HSE06 run on YScSe3 (Pnma) finished: theoretical minimum direct energy gap = 2.37 eV, theoretical SOC-corrected band gap = 2.07 eV